Simulation summary

tetragonal FeIr4Zn2Ge (P4/mmm, tetragonal) / r²SCAN / mean Bader basin volume (Fe) 9.3 Å³ / mean Bader basin volume (Ir) 17.4 Å³ / mean Bader basin volume (Zn) 9.4 Å³ / mean Bader basin volume (Ge) 10.8 Å³
CaReO4Cl·2H2O (Cmcm) / r²SCAN / mean Bader basin volume (Ca) 12.0 Å³ / mean Bader basin volume (Re) 11.6 Å³ / mean Bader basin volume (O) 16.9 Å³ / mean Bader basin volume (H) 2.0 Å³ / mean Bader basin volume (Cl) 33.2 Å³
trigonal Cs3Ag2CdBr9 (P-3m1, trigonal) / r2SCAN+rVV10 / mean Bader basin volume (Cs) 37.5 Å³ / mean Bader basin volume (Ag) 17.0 Å³ / mean Bader basin volume (Cd) 16.5 Å³ / mean Bader basin volume (Br) 34.8 Å³
cubic SrAlF6 (Fm-3m, cubic) / r²SCAN / mean Bader basin volume (Sr) 17.9 Å³ / mean Bader basin volume (Al) 3.0 Å³ / mean Bader basin volume (F) 17.0 Å³
tetragonal CaY2Pd9 (P4/mmm, tetragonal) / r²SCAN / mean Bader basin volume (Ca) 11.5 Å³ / mean Bader basin volume (Y) 13.1 Å³ / mean Bader basin volume (Pd) 18.7 Å³
monoclinic PbRuCl6 (C2/m, monoclinic) / r2SCAN+rVV10 / mean Bader basin volume (Pb) 25.1 Å³ / mean Bader basin volume (Ru) 12.5 Å³ / mean Bader basin volume (Cl) 28.2 Å³
tetragonal Mn2Co4Zn2C (I4/mmm, tetragonal) / r²SCAN / mean Bader basin volume (Mn) 10.4 Å³ / mean Bader basin volume (Co) 11.6 Å³ / mean Bader basin volume (Zn) 12.4 Å³ / mean Bader basin volume (C) 8.6 Å³
monoclinic C4H8BF4LiO (P21/c, monoclinic) / r2SCAN+rVV10 / mean Bader basin volume (Li) 3.0 Å³ / mean Bader basin volume (H) 6.6 Å³ / mean Bader basin volume (B) 1.0 Å³ / mean Bader basin volume (C) 8.3 Å³ / mean Bader basin volume (O) 13.3 Å³ / mean Bader basin volume (F) 16.1 Å³
tetragonal VZnAl2 (P4/mmm, tetragonal) / r²SCAN / mean Bader basin volume (V) 13.4 Å³ / mean Bader basin volume (Zn) 17.5 Å³ / mean Bader basin volume (Al) 13.4 Å³
monoclinic LaAg2Br5 (C2/c, monoclinic) / r2SCAN+rVV10 / mean Bader basin volume (Ag) 20.5 Å³ / mean Bader basin volume (La) 21.7 Å³ / mean Bader basin volume (Br) 35.9 Å³
hexagonal CaMg6Zr (P-6m2, hexagonal) / r²SCAN / mean Bader basin volume (Ca) 16.2 Å³ / mean Bader basin volume (Mg) 17.3 Å³ / mean Bader basin volume (Zr) 71.0 Å³
orthorhombic Mg7Rh2Sn2 (Immm, orthorhombic) / r²SCAN / mean Bader basin volume (Mg) 7.3 Å³ / mean Bader basin volume (Rh) 42.8 Å³ / mean Bader basin volume (Sn) 39.3 Å³